DFT results

| Crystal | Space group | System | Theory | Remark | Result |
|---|---|---|---|---|---|
| half-Heusler VCoGe | - | at 300 kelvin | DFT-r2SCAN | - | lattice heat conductivity 33 W/(m K); lattice thermal conductivity κl in the absence of isotopic disorder 35 W/(m K); polycrystalline lattice thermal conductivity (100 nm grain size) 18 W/(m K); phononic thermal diffusivity 12 mm²/s; volumetric specific heat at constant volume 2.70 MJ/(m³ K); heat-capacity-weighted anharmonic phonon linewidth as a percentage of frequency 0.32 |
| trigonal K₃DyV₂O₈ | No. 164 | - | DFT-r2SCAN | - | ε_inf 3.17; n 1.78; birefringence 0.010; reflectance in the transparent region below the gap 0.079; electronic dipole polarizability 22.8 Å³ per formula unit; highest polar LO phonon frequency 1011 cm-1 |
| tetragonal Ag₂GeP₂ | No. 122 | - | HSE06+SOC | - | intrinsic S at 300 K 25 μV/K; intrinsic S at 600 K -5 μV/K; intrinsic S at 900 K -18 μV/K |
| orthorhombic Tb₃NS₃ | No. 62 | at 300 kelvin | DFT-r2SCAN | - | 50% quantile of the κL-weighted phonon frequency distribution 47 cm-1; 90% quantile of the κL-weighted phonon frequency distribution 137 cm-1 |
| Sr3AlO4F | I4/mcm | - | DFT-r2SCAN | - | VBM shift per unit temperature at 300 K excluding lattice expansion 0.20 meV/K; zero-point shift ΔE_VBM without lattice expansion 318 meV; VB edge energy shift ΔEv at 300 K excluding lattice expansion 304 meV |
| LaAuTe2 | Pbcm | - | r2SCAN+rVV10 | - | La RMS displacement per axis at 0 K 0.039 Å; Au RMS displacement per axis at 0 K 0.043 Å; Te RMS displacement per axis at 0 K 0.039 Å |
| Sr2IrO4 | I4/mmm | - | DFT-r2SCAN | - | per cent change in a-axis length for a unit-cell volume change of 1 per cent 0.30; percentage change in lattice constant c for a volume change of 1% 0.39 |
| Bi6WO12 | R-3 | holes | HSE06+SOC | - | thermoelectric power (TEP) at 600 K with doping of 1e+18 per cubic centimetre 656 μV/K; thermoelectric power (TEP) at 600 K with doping of 1e+19 per cubic centimetre 458 μV/K; thermoelectric power (TEP) at 600 K with doping of 1e+20 per cubic centimetre 268 μV/K; thermoelectric power (TEP) at 600 K with doping of 1e+21 per cubic centimetre 110 μV/K |
| rhombohedral CdAlBiTe | No. 160 | conduction electrons | HSE06+SOC | - | thermoelectric power (TEP) at 600 K with doping of 1e+18 per cubic centimetre -115 μV/K; thermoelectric power (TEP) at 600 K with doping of 1e+19 per cubic centimetre -69 μV/K |
| orthorhombic BaMgS₂ | No. 59 | conduction electrons | r2SCAN+SOC | - | peak τ-scaled power factor σS²/τ at 900 K under the constraint abs(S) ≥ 100 μV K⁻¹ 17 ×10¹⁰ W/(m K² s) |
| tetragonal CaPt₃P | No. 129 | - | DFT-r2SCAN | - | average phonon frequency of the Ca atoms 164 cm-1; average phonon frequency of the Pt atoms 98 cm-1; average phonon frequency of the P atoms 333 cm-1 |
| monoclinic Cu₂In₂SiS₆ | No. 9 | at 300 kelvin | DFT-r2SCAN | - | 50% quantile of the κL-weighted phonon frequency distribution 27 cm-1; 90% quantile of the κL-weighted phonon frequency distribution 49 cm-1 |
| AgCu2TaS4 | P-42m | - | DFT-r2SCAN | signs depend on the cell's orientation | piezoelectric tensor component e14 -0.04 C/m²; piezoelectric tensor component e36 -0.09 C/m² |
| cubic MnGaCr₄S₈ | No. 216 | at 600 kelvin | DFT-r2SCAN | metallic, and in good metals electrons carry most of the heat; the lattice part leaves out scattering by electrons, so may be too high | lattice heat conductivity 5.0 W/(m K); lattice thermal conductivity κl in the absence of isotopic disorder 5.0 W/(m K); polycrystalline lattice thermal conductivity (100 nm grain size) 3.2 W/(m K); phononic thermal diffusivity 2.3 mm²/s; volumetric specific heat at constant volume 2.21 MJ/(m³ K); heat-capacity-weighted anharmonic phonon linewidth as a percentage of frequency 1.9 |
| pyrochlore Y₂Hf₂O₇ | - | - | DFT-r2SCAN | - | pressure coefficient dω/dp of the highest optical phonon 4.4 cm-1/GPa; Gruneisen parameter of the highest phonon mode 1.01; minimum of −∂ln ωi/∂ln V over modes with ωi ≥ 50 cm-1 0.9; bulk modulus 182 GPa |
| orthorhombic BaSbO₂Cl | No. 63 | at 600 kelvin | DFT-r2SCAN | - | phonon frequency below which 50% of the heat is carried for a grain size of 100 nm 64 cm-1; phonon frequency below which 90% of the heat is carried for a grain size of 100 nm 390 cm-1 |
| rhombohedral FeZr₃F₁₅ | No. 167 | at 600 kelvin | r2SCAN+U | - | percentage ratio of third-order to harmonic forces under classical thermal sampling 22; four-phonon percentage of the total scattering rate of heat-carrying phonons 23; coherences' conductivity κC as a percentage of total lattice thermal conductivity 51 |
| tetragonal Mg₆NiMnO₈ | No. 123 | at 600 kelvin | r2SCAN+U | - | 50% quantile of the κL-weighted phonon frequency distribution 90 cm-1; 90% quantile of the κL-weighted phonon frequency distribution 301 cm-1 |
| tetragonal Fe₅B₃ | No. 140 | - | DFT-r2SCAN | - | compressive thermal stress along a per unit temperature rise in a fixed cell at 300 K 4.7 MPa/K; ∂Pb/∂T at constant strain at 300 K 4.7 MPa/K; thermal pressure coefficient along the c axis at 300 K 5.3 MPa/K |
| monoclinic BaSF | No. 12 | - | DFT-r2SCAN | without LO-TO splitting | maximum zone-center phonon frequency (no LO-TO splitting) 496 cm-1 |
| orthorhombic Ti₃Rh₅ | No. 55 | at 300 kelvin | DFT-r2SCAN | metallic, and in good metals electrons carry most of the heat; the lattice part leaves out scattering by electrons, so may be too high | lattice heat conductivity 4.3 W/(m K); lattice thermal conductivity κl in the absence of isotopic disorder 4.4 W/(m K); polycrystalline lattice thermal conductivity (100 nm grain size) 3.4 W/(m K); phononic thermal diffusivity 1.6 mm²/s; volumetric specific heat at constant volume 2.71 MJ/(m³ K); heat-capacity-weighted anharmonic phonon linewidth as a percentage of frequency 1.2 |
| monoclinic SrAl₂GeO₆ | No. 15 | at 300 kelvin | DFT-r2SCAN | - | median speed of the phonons responsible for heat conduction along the easiest heat-flow direction 2.5 km/s; median heat-carrier lifetime in the most thermally conductive direction 4.0 ps |
| tetragonal Cu₂BeSnTe₄ | No. 82 | - | DFT-r2SCAN | - | rate of change of band-gap energy with temperature at 300 K -0.15 meV/K; energy gap shift due to zero-point motion -25 meV; Eg(300 K) − Eg(static lattice) -58 meV; change in band gap from 0 to 300 K -33 meV; mean optical dielectric constant 13.20 |
| tetragonal BaSm₂PdO₅ | No. 127 | at 600 kelvin | DFT-r2SCAN | - | phononic part of the thermal conductivity for heat flow along the crystallographic a axis 1.8 W/(m K); lattice thermal conductivity along the b axis 1.8 W/(m K); lattice thermal conductivity along the c axis 2.1 W/(m K) |